First-principles data

Compound & Symmetry & System & Theory & Result \\
\hline
CaCuSF & #129 & - & HSE06 & calculated minimum vertical gap between the valence and conduction bands 2.90 eV \\
SmBe₂ScS₅ & #20 & - & r²SCAN+rVV10 & ΔH_f -1.68 eV atom⁻¹ \\
InAl3Bi4 & P-43m & - & r²SCAN+rVV10 & B_0 44 GPa \\
Mn₂Al₅ & #194 & double counting: fixed, bands: r2scan, kelvin: 600 & r²SCAN+DMFT at 600 K with a fixed double counting, paramagnetic & band gap of the paramagnetic state from DMFT 0.0 eV; maximum single-axis long-lived local moment of the paramagnetic phase from DMFT 1.38 μB; maximum DMFT instantaneous local moment √⟨m_z²⟩ 2.25 μB \\
Ba₂BiCoO₅ & #1 & - & r²SCAN+U & ρ_calc 6.87 g cm⁻³ \\
Li2LaV2O6 & P4/mmm & - & r²SCAN & ρ_calc 4.98 g cm⁻³; decomposition energy ΔE_d (compound minus competing phases) 98 meV atom⁻¹; crystal binding energy relative to isolated atoms 5.84 eV atom⁻¹; electronic density of states at the Fermi level N(E_F) 0.29 per eV per atom \\
Cu₂Zn₃NiV₄O₁₆ & #12 & - & r²SCAN+U & V/N 11.0 Å³/atom \\
Cu₂MoO₄ (213̄1) surface & #148 & - & r²SCAN+U+rVV10 & surface formation energy 0.53 J/m2 \\